Computed values

Compound & Space group & Theory & Density of states within about 0.2 eV of the Fermi level [states/eV per atom] & Mean Fermi velocity [10⁵ m/s] \\
\hline
AgAuSn2 & #164 & PW91 & 0.378 & 10.19 \\